crystal & space group & system & functional & remark & E$_{surf}$ [J/m^2] \\
\hline
WMoGeSi3 & Amm2 & (010) surface, 4.6 Å film & DFT (PBE) & - & 2.0 \\
rock-salt HfN(001) surface & Fm$\bar{3}$m, #225 & 20.4-Å-thick slab & PET-MAD-S 1.6 (machine-learned potential) & - & 1.4 \\
trirutile-type MgTa$_{2}$O$_{6}$(001) surface & - & 18.4-Å-thick slab & DFT-LDA & doubtful: it includes the strain energy of another functional's geometry & 2.6 \\
CoNiSi$_{2}$(100) surface & P2$_{1}$, #4 & 13.2-Å-thick slab & DFT (PBEsol) & - & 2.2 \\
WMoC(001) surface & P2$_{1}$/c, #14 & 6.0-Å-thick slab & DFT-LDA & doubtful: it includes the strain energy of another functional's geometry & 3.8 \\
PtNiGeSi(110) surface & P4mm, #99 & 4.7-Å-thick slab & MACE-MPA-0 (machine-learned potential) & - & 0.7 \\
AgPb & Pm-3m & (110) surface, 15.5 Å film & r2SCAN meta-GGA & doubtful: it includes the strain energy of another functional's geometry & 0.5 \\
Zn$_{5}$SeTe$_{4}$(100) surface & Imm2, #44 & 8.5-Å-thick slab & PET-OMat-S (machine-learned potential) & - & 0.2 \\